GGA-PBEsol predicts that Y3CuZn2 [P-3m1, #164] has a ρ(300 K) of 80.3 μΩ·cm.
r²SCAN gives Mo2AlC MAX phase [P63/mmc] a ρ(300 K) of 16.0 μΩ·cm.
GGA-PBEsol gives TaTiCN [Imm2, #44] a ρ(300 K) of 82.8 μΩ·cm.
GGA-PBEsol predicts that Au2AgIn [C2/m, #12] has a ρ(300 K) of 7.6 μΩ·cm.
GGA-PBEsol predicts that TiTa2AlC2 [P63/mmc, #194] has a ρ(300 K) of 19.4 μΩ·cm.
GGA-PBEsol predicts that Zr6InSi [Pm-3, #200] (remark: doubtful) has a ρ(300 K) of 99.2 μΩ·cm.
GGA-PBEsol gives Nb3Cu2Al [P4/mmm] a ρ(300 K) of 18.1 μΩ·cm.
GGA-PBEsol predicts that Sr2Ir2GaSi [P4mm, #99] (lattice parameters set to Sr2Ir2GaGe values) has a ρ(300 K) of 29.2 μΩ·cm.
r²SCAN gives CuNiZn2 [P4/mmm, #123] a ρ(300 K) of 5.8 μΩ·cm.
GGA-PBEsol gives Ag2CuSn [P4/mmm, #123] (lattice parameters set to Pd2CuSn values) a ρ(300 K) of 5.0 μΩ·cm.
r²SCAN predicts that RuAl4 [P-6m2, #187] (lattice parameters set to AgAl4 values) has a ρ(300 K) of 9.3 μΩ·cm.
r²SCAN gives BaSrRhGe [R3m, #160] a ρ(300 K) of 73.2 μΩ·cm.
GGA-PBEsol predicts that BaYZn2Ge2 [P-3m1, #164] has a ρ(300 K) of 66.7 μΩ·cm.
GGA-PBEsol predicts that TiZrMoIr [F-43m] (on the lattice of TiTaMoIr) has a ρ(300 K) of 22.7 μΩ·cm.
r²SCAN predicts that ZrTa3Zn2 [Fmm2] has a ρ(300 K) of 79.5 μΩ·cm.
r²SCAN gives InAu5Al [P4/mmm] a ρ(300 K) of 12.6 μΩ·cm.
r²SCAN gives ZrHf3Al2C2 [P3m1, #156] (lattice parameters set to ZrNb3Al2C2 values) a ρ(300 K) of 16.0 μΩ·cm.
r²SCAN predicts that PtNiCu2 [P4/mmm] has a ρ(300 K) of 6.0 μΩ·cm.
GGA-PBEsol gives Ti2Al [P63/mmc, #194] a ρ(300 K) of 54.1 μΩ·cm.
GGA-PBEsol predicts that YZrPt4Al2 [P-6m2, #187] has a ρ(300 K) of 23.9 μΩ·cm.
r²SCAN gives MAX-phase Ti2CGe a ρ(300 K) of 18.6 μΩ·cm. Experiment gives it a resistivity of 30 μΩ cm (211 MAX phase, 300 K).
r²SCAN gives AuCu2Zn [I4/mmm, #139] a ρ(300 K) of 4.1 μΩ·cm.
r²SCAN gives YPt2Cu [P4/mmm, #123] a ρ(300 K) of 8.1 μΩ·cm.
r²SCAN gives LaScNi2Ga2 [P-3m1] a ρ(300 K) of 76.7 μΩ·cm.